Formula	Space group	System	Theory	Hole effective mass m<sub>h</sub>* harmonically averaged over directions [m_0]	Total energy per atom referenced to zero strain [meV/atom]	Mean in-plane stress σ<sub>∥</sub> (positive = tensile) [GPa]
ordered Ga<sub>0.5</sub>Al<sub>0.5</sub>P<sub>0.25</sub>As<sub>0.75</sub>	P-4m2, #115	biaxially strained by -1% in the (001) plane	PBEsol	0.192	1.636	-1.200